Computed values

In the lab, AlSb (F-43m) shows a formation enthalpy of -50.2 kJ/mol. Within r2SCAN+rVV10, wurtzite aluminum antimonide (P6_3mc, No. 186) is found to have a formation energy of -0.23 eV atom⁻¹.
Cu2SeS (P3m1, No. 156) was studied in DFT (r2SCAN), where its formation energy equals -0.14 eV atom⁻¹.
Na2TlNb3O9 (P3c1) was studied in r2SCAN+rVV10, where its formation energy equals -2.60 eV atom⁻¹.
CaSc3Zn8 (Pmmm, No. 47) was studied in r2SCAN+rVV10, where its formation energy equals -0.35 eV atom⁻¹.
In experiments on SbF3 (orthorhombic, Ama2), the formation enthalpy is -915.5 kJ/mol, or -2.372 eV/atom (298 K). Within PBE0, antimony trifluoride (Aea2, No. 41) is found to have a formation energy of -2.38 eV atom⁻¹.
Zr2NiP2 (P6_3/mmc, No. 194) was studied in DFT (r2SCAN), where its formation energy equals -1.42 eV atom⁻¹.
Mg9Pd2Pb (P4/mmm, No. 123) was studied in DFT (r2SCAN), where its formation energy equals -0.27 eV atom⁻¹.
LiTb3GeTe3 (Pm-3m, No. 221) was studied in DFT (r2SCAN), where its formation energy equals -1.46 eV atom⁻¹.
In experiments on NaHSe (II, R-3m), the formation enthalpy is -27.8 kcal/mol. Within r2SCAN+rVV10, sodium hydrogen selenide (P2_1/m, No. 11) is found to have a formation energy of -0.71 eV atom⁻¹.
scandium pyrogermanate (I-42d, No. 122) was studied in DFT (r2SCAN), where its formation energy equals -2.77 eV atom⁻¹.
Cs4NaBiSe (R3m, No. 160) was studied in hybrid DFT (HSE06), where its formation energy equals -0.72 eV atom⁻¹.
Lu2Br2Cl (C2/m) was studied in HSE06+D3, where its formation energy equals -1.77 eV atom⁻¹.